Simulation summary

Crystal & Symmetry & Method & Result \\
\hline
Sn2AsSe & No. 166 & r2SCAN+rVV10 & ħω_p 6.10 eV; RMS Fermi velocity 7.84 ×10⁵ m/s; λ × ρ_0 11.6 ×10⁻¹⁶ Ω m²; ω_p,min 5.88 eV; max. plasma freq. 6.21 eV; product of resistivity and electron mean free path along the most favourable axis 11.1 ×10⁻¹⁶ Ω m² \\
RaEuZr2O6 & No. 123 & DFT-r2SCAN & magnetic moment per atom 0.70 μB/atom \\